Calculated properties

* Sr5AuAs2O (Cmc2_1, no. 36): r2SCAN+rVV10 principal component of the electric field gradient at the gold site 26.2 ×10²¹ V/m², gold electric field gradient (EFG) asymmetry parameter 0.26, unsigned quadrupole coupling constant (QCC) of Au 346 MHz, highest-frequency Au NQR line 175 MHz
* beta-GaS, holes: r2SCAN + SOC 600 K Seebeck coefficient when doped to 1e+21 carriers per cubic centimeter 59 μV K⁻¹